Simulation summary

According to LAK on r²SCAN geometries, a Zn atom (bonded to 4 O; 3.01 Å from the defect) at an O vacancy (charge +2; the missing O was bonded to 3 In; nearest metals In at 2.1 Å, In at 2.2 Å, In at 2.2 Å, Zn at 3.0 Å and In at 3.2 Å) in InGaZnO4 with an amorphous structure (remark: such values missed their lab check; a learned potential made the glass) has a C_Q(⁶⁷Zn) of 25.3 MHz.